| Formula | Case | Method | Remark | Density of electronic states g(E) within roughly 0.4 eV on either side of the Fermi level [states/eV per atom] |
|---|---|---|---|---|
| NbO2 | neutral Va_Nb center in a sheet, supercell of 36 atoms at an in-plane biaxial strain of +1% | PBE | doubtful | 0.190 |